Calculated properties

hybrid DFT (HSE06) predicts that the intermetallic CaScZnGa(110) surface (F-43m, no. 216) (4.9 Å thick film) has a work function Φ of 2.79 eV.